Calculated properties

[DFT (PBEsol)] thortveitite-type Mg2As2O7, (110) surface plane, 10.2 Å slab: average nearest-neighbor distance = 1.751 angstrom, geometric slab thickness excluding atomic radii = 9.493 angstrom, shortest interatomic distance d_min = 1.674 angstrom
[DFT (PBE)] Heusler Ni2MnSn (space group Fm-3m), (110) surface, 4.3 Å film: average nearest-neighbor distance = 2.514 angstrom, geometric slab thickness excluding atomic radii = 2.652 angstrom, shortest interatomic distance d_min = 2.470 angstrom
[DFT (PBEsol)] CoCuTe4 (space group P21/c), (001) surface plane, 9.5 Å slab: average nearest-neighbor distance = 2.513 angstrom, geometric slab thickness excluding atomic radii = 8.095 angstrom, shortest interatomic distance d_min = 2.452 angstrom
[DFT (PBEsol)] Gd2O3, film with its surfaces parallel to the (0001) planes, roughly 12 Å in thickness, outermost O sites occupied by Se: average nearest-neighbor distance = 2.456 angstrom, vertical distance between the top and bottom atoms = 11.99 angstrom, d_NN between a substituted site and the rest of the film = 2.696 angstrom
[DFT (PBE)] TaSiAs (space group P4/nmm), (100) surface plane, 7.0 Å slab: average nearest-neighbor distance = 2.583 angstrom, geometric slab thickness excluding atomic radii = 5.278 angstrom, shortest interatomic distance d_min = 2.474 angstrom
[DFT (PBE)] TiS (space group P63/mmc), (10-10) surface, 11.3 Å film: average nearest-neighbor distance = 2.420 angstrom, geometric slab thickness excluding atomic radii = 10.46 angstrom, shortest interatomic distance d_min = 2.340 angstrom
[r²SCAN+D3(BJ)] ordered Hf0.5Zr0.5SeTe (space group P2/m), ultrathin sheet, 2-layer stack: average nearest-neighbor distance = 2.743 angstrom, vertical distance between the top and bottom atoms = 10.24 angstrom, mean interlayer spacing ⟨d⟩ = 6.588 angstrom
[PBE+D3(BJ)] 3R-NbSe2 (space group R3m), ultrathin sheet, 2-layer stack: average nearest-neighbor distance = 2.594 angstrom, vertical distance between the top and bottom atoms = 9.620 angstrom, mean interlayer spacing ⟨d⟩ = 6.247 angstrom
[DFT (PBE)] Ag, (111) surface plane, 4.8 Å slab: average nearest-neighbor distance = 2.934 angstrom, geometric slab thickness excluding atomic radii = 2.430 angstrom, shortest interatomic distance d_min = 2.934 angstrom
[DFT (PBEsol)] AlBN2 (space group P3m1), (11-20) surface plane, 8.6 Å slab: average nearest-neighbor distance = 1.593 angstrom, geometric slab thickness excluding atomic radii = 7.439 angstrom, shortest interatomic distance d_min = 1.440 angstrom
[DFT (PBE)] Cs3OCl (space group Pnma), (010) surface plane, 6.7 Å slab: average nearest-neighbor distance = 2.842 angstrom, geometric slab thickness excluding atomic radii = 7.329 angstrom, shortest interatomic distance d_min = 2.574 angstrom
[r2SCAN meta-GGA] ordered Ta0.25Nb0.75O2 (space group Cmmm), (010) surface plane, 7.0 Å slab: average nearest-neighbor distance = 1.944 angstrom, geometric slab thickness excluding atomic radii = 6.518 angstrom, shortest interatomic distance d_min = 1.878 angstrom